Langmuir–Hinshelwood step MoO<sub>2</sub>Br<sub>2</sub>* + BH<sub>2</sub>* → MoO<sub>2</sub>Br* + BH<sub>2</sub>Br* on Mo(321); r²SCAN+rVV10//rev-vdW-DF2 (remark: this method puts whole depositions too far uphill); reaction energy relative to isolated adsorbed species, without coadsorbate interactions: 1.09 eV
the reaction CH3C(C)CC(CH)CH3* → CH3C(C)CCCH3* + CH* on Ru(10-11); RPBE//rev-vdW-DF2 (remark: not checked against measurements); reaction energy relative to isolated adsorbed species, without coadsorbate interactions: -0.77 eV